Crystal; Space group; Method; Electron effective mass m* [m_e]
SnMgBaS4; Fdd2; r²SCAN+rVV10; 0.76
SrPS4; P-1; r²SCAN+rVV10; 2.60